Calculated properties

Crystal & Space group & Case & Method & V/N [Å³ per atom] \\
\hline
Ba1 Cu2 In1 Sn1 & I-4m2, No. 119 & - & r2SCAN+SOC & 23.6 \\
Al3 Ni1 Ta2 & P6₃/mmc, No. 194 & under an applied pressure of 20 GPa & HSE06 & 13.3 \\